Calculated properties

| formula | theory | remark | Ni-P distance in the transition state (breaking bond) [Å] | magnitude of the transition state's imaginary frequency (rigid slab) [cm-1] | net Bader charge on the adsorbate in the transition state [e] | zero-point correction to the forward barrier [eV] |
|---|---|---|---|---|---|---|
| breakdown of Ni(PF3)3 already adsorbed on Ni/Si-terminated NiSi(111) into Ni(PF3)2* and PF3* | rev-vdW-DF2 | an earlier saddle may be higher | 3.79 | 23 | -0.22 | -0.01 |